Computed values

r2SCAN run on Ba8RhPtAg2 (P2/m) finished: electronic DOS in a window of about ±0.4 eV centered on the Fermi energy = 0.620 states/eV per atom
PET-OMat-S (machine-learned potential) run on Sr2Ca2Si3GeN4 (Pm) finished: isotropic shear modulus μ (Hill approximation) = 37.52 GPa, VRH-averaged elastic modulus E = 95.77 GPa, highest Γ-point phonon frequency of the simulation cell = 863.5 cm-1, isotropic Poisson ratio (VRH) = 0.276, polycrystalline longitudinal sound velocity = 5.588 km/s, transverse elastic wave velocity in the polycrystal = 3.108 km/s
PET-OMat-S (machine-learned potential) run on VMoNi12Ga2 (I4/mmm) finished: isotropic shear modulus μ (Hill approximation) = 91.96 GPa, VRH-averaged elastic modulus E = 238.2 GPa, C11 = 333.2 GPa, C12 = 98.33 GPa, C13 = 152.4 GPa, C33 = 273.0 GPa
PET-OMAD-S (machine-learned potential) run on YSbS3 (P21/m) (remark: without LO-TO splitting) finished: highest-frequency Γ mode without LO–TO splitting = 326 cm-1
PBEsol run on ScMnFe4 (F-43m) finished: electronic DOS in a window of about ±0.4 eV centered on the Fermi energy = 1.039 states/eV per atom, spin polarization P close to the Fermi level = 29.26 %, isotropic shear modulus μ (Hill approximation) = 84.71 GPa, VRH-averaged elastic modulus E = 218.6 GPa, C11 = 266.7 GPa, C12 = 126.9 GPa
HSE06 run on AuCuIn2Te4 (I-42m), Cd at the In position (Cd_In), site fraction 1/8 finished: calculated largest eigenvalue gap in the neighborhood of the Fermi level = 0.470 eV, calculated electronic gap between occupied and empty levels = 0.000 eV
optB88-vdW run on SrCo2Ga2(100) slab (P4/nmm), 6.2 Å slab finished: electronic DOS in a window of about ±0.2 eV centered on the Fermi energy = 0.989 states/eV per atom, spin polarization P close to the Fermi level = -20.41 %, maximum local spin moment = 0.955 μ_B
HSE06 run on CaF2-type PtAl2, Au at the Al position (Au_Al), site fraction 1/16 (remark: doubtful) finished: substitution energy = 1.59 eV